First-principles data

compound & space group & functional & result \\
\hline
Sr4Sn3O10 & I4/mmm & r²SCAN & conduction-band density-of-states effective mass 0.34 m₀; CB effective density of states at 300 K 5e+18 cm^-3; splitting between the lowest and second-lowest conduction bands 1.23 eV; hole mass 2.4 m₀; effective hole mass for density of states calculations 3.5 m₀; 300 K effective density of valence-band states N_V 1.6e+20 cm^-3 \\
Cs2CaH4 & I4/mmm & r²SCAN & conduction-band density-of-states effective mass 2.4 m₀; CB effective density of states at 300 K 9e+19 cm^-3; splitting between the lowest and second-lowest conduction bands 0.81 eV; hole mass 1.4 m₀; effective hole mass for density of states calculations 3.7 m₀; 300 K effective density of valence-band states N_V 1.8e+20 cm^-3 \\
CePaMoO6 & P-31c & r2SCAN+U & conduction-band density-of-states effective mass 31 m₀; CB effective density of states at 300 K 4.3e+21 cm^-3; ΔE to next CB (same spin) 0.00 eV; energy offset to the CBM of the other spin channel 0.25 eV; hole mass 7.3 m₀; effective hole mass for density of states calculations 13 m₀ \\
K3NpMo2O10 & P-1 & r²SCAN & conduction-band density-of-states effective mass 19 m₀; CB effective density of states at 300 K 2.1e+21 cm^-3; ΔE to next CB (same spin) 0.04 eV; effective hole mass for density of states calculations 23 m₀; 300 K effective density of valence-band states N_V 2.7e+21 cm^-3; ΔE to next VB (same spin) 0.04 eV \\